Simulation summary

formula & case & theory & remark & result \\
\hline
*CNH → *CN + *H over Ir(111) & - & optB88-vdW//rev-vdW-DF2 & not checked against measurements & reaction energy relative to isolated adsorbed species, without coadsorbate interactions 0.46 eV \\
SiH2N(CH3)2(ads) → N(CH3)2(ads) + SiH2(ads) on IrSi(011) with Si termination, axes b < a < c & - & r²SCAN+rVV10//rev-vdW-DF2 & not checked against measurements & reaction energy relative to isolated adsorbed species, without coadsorbate interactions 0.46 eV \\
O-terminated TiN(111) with 1 ML O on the sites of the next N layer and H on 1/3 of the O atoms & reaction O-H* + HfCl4 → O-HfCl3* + HCl, 0.93 nm² of surface per supercell & r²SCAN+rVV10 & not checked against measurements; other bonds change too & ΔE, separated reactants → adsorbed products -1.56 eV; ΔE_r for non-interacting reactants going to non-interacting products -1.30 eV; energy cost of desorbing the volatile by-product 0.26 eV \\
bare W(110) & reaction MoCl5 → MoCl4* + Cl* at a full inhibitor layer of 1,3-dimethylimidazol-2-ylidene (bound by IMe → C5H7N2* + ½ H2; 3.4 per nm²), 1.48 nm² cell & r²SCAN+rVV10 & not checked against measurements; the inhibitors move aside, over an unknown barrier & ΔE, separated reactants → adsorbed products -3.58 eV \\
loss of a C atom from CH2C(C)C(C)CHCHC* to the Ru(0001) surface, leaving CH2C(C)CCHCHC* + C* & - & rev-vdW-DF2 & not checked against measurements & reaction energy relative to isolated adsorbed species, without coadsorbate interactions 0.33 eV \\
amorphous SiOCN with 11% H (modelled as Si40O40N18C10H14) & reaction Si-C + HF → Si-F + H-C of one molecule with one Si-C bond, at one 1.98 Å bond picked for a low transition state, with the attacked Si bonded to 2 O, 1 N and 1 C, and the leaving C to 2 H and 2 Si at angles of 97°, 109° and 140° to the bond & rev-vdW-DF2 on r²SCAN+rVV10 geometries & the same calculation in r2SCAN+rVV10 missed its lab check on reaction energies; the glass is a bond-switching model & Δ_rE relative to the infinitely separated molecule and glass, negative if exoergic -2.85 eV \\
decomposition of adsorbed Al(Me-amd)I2 into adsorbed Al(Me-amd)I and one iodine adatom on the Al/Co-terminated (110) surface of CoAl & Me-amd: N,N'-dimethylacetamidinate & rev-vdW-DF2 & this method puts whole depositions too far uphill; an adsorbate has partly split; a bond is so stretched that an adsorbate may be little more than its pieces & reaction energy relative to isolated adsorbed species, without coadsorbate interactions -0.31 eV \\
surface dissociation step CH3CH(CH)CH3* + * → CH3CH(C)CH3* + H* on Al/Ni-terminated NiAl(110) & - & r²SCAN+rVV10//rev-vdW-DF2 & not checked against measurements & reaction energy relative to isolated adsorbed species, without coadsorbate interactions -0.41 eV \\
otherwise H-terminated Ge(001)-2×1 with −3.0% in-plane strain & reaction Cl* + H* → HCl(g) (recombinative desorption) at neighbouring atoms of two dimers in one row (Ge-Cl and Ge-H), slab model with a 2.41 nm² lateral cell & r²SCAN+rVV10 & not checked against measurements & reaction energy to the separated products 2.35 eV; energy change of reaction up to the adsorbed products 2.02 eV; energy needed to release the adsorbed product into the gas phase 0.33 eV \\
Si(CH3)2(ads) → SiCH3(ads) + CH3(ads) on Al-terminated theta-CuAl2(001) & - & rev-vdW-DF2 & not checked against measurements & reaction energy relative to isolated adsorbed species, without coadsorbate interactions 0.06 eV \\
a-Si3N4 with 4.3 NH2/nm² and 4.3 NH/nm² & reaction imidazole → N2C3H3* + H* (by N-H scission, opening one of the surface's Si-N bonds), 1.16 nm² of surface per supercell & ωB97M-V//r²SCAN+rVV10 & not checked against measurements; its edge-sharing tetrahedra may be unusually reactive; one patch of a glass that a learned potential made; the slab has a lower form & ΔE_rxn (separated reactants → adsorbed products, surface annealed) -0.79 eV \\
mono-F-terminated Si(100)-(2×1) (one F bonded to each dimer atom) & etch step (*Ge)2SiF2 + F(g) → (*Ge)SiF3 + *Ge• (F• breaking the Si-Ge back bond, from the Si side; once the site has reacted with 1 F2; Ge in place of two of the site's Si neighbours), periodic surface cell, 1.18 nm² in area & RPBE//r²SCAN+rVV10 & not checked against measurements; the path was followed in a higher electronic state & energy of the product relative to the separated reactants -3.95 eV \\
decomposition of surface-bound CCCCC to surface-bound CCC and C2 on aluminum-terminated RuAl(100) & - & r²SCAN+rVV10//rev-vdW-DF2 & not checked against measurements & reaction energy relative to isolated adsorbed species, without coadsorbate interactions 0.75 eV \\
H2* + Cl* -> HCl* + H* step on the Rh(111) slab & - & RPBE//rev-vdW-DF2 & not checked against measurements & reaction energy relative to isolated adsorbed species, without coadsorbate interactions 0.76 eV \\
Al(111) with a terrace I density of 0.9 per nm² & etch step *AlI + *I → AlI2(g) (the Al is an adatom, and takes I from the terrace), periodic surface cell, 1.10 nm² in area & rev-vdW-DF2//r²SCAN+rVV10 & not checked against measurements & ΔE to the adsorbed final state, prior to desorption -0.26 eV \\
Mo(110) with a terrace O density of 3.6 per nm² & etch step *MoO2 + *O → MoO3(g) (the Mo is an adatom, and takes O from the terrace), periodic surface cell, 1.12 nm² in area & RPBE//r²SCAN+rVV10 & not checked against measurements; its electronic state is in doubt & reaction energy to the separated products 4.99 eV; ΔE to the adsorbed final state, prior to desorption 1.03 eV; energy of the desorbed gaseous product relative to its adsorbed state 3.96 eV; ΔE_r to the lowest-energy adsorbed product found 0.50 eV; product desorption energy from the most stable adsorption geometry found 4.48 eV \\